First-principles data

compound & symmetry & case & method & quadrupole coupling eQVzz/h of ²⁷Al [MHz] & net spin on the atom (in its Voronoi cell) [electrons] \\
\hline
wurtzite AlN & P63mc & C on N's site next to Sc on Al's site, charge 0, spin 1/2, about C3v symmetry, nucleus: Al with 3 N at 1.88 to 1.90 Å and 1 C at 1.95 Å, 1.95 Å from the atom with the most spin, mean of 3 alike & r2SCAN on HSE06 geometries & 3.10 & 0.004 \\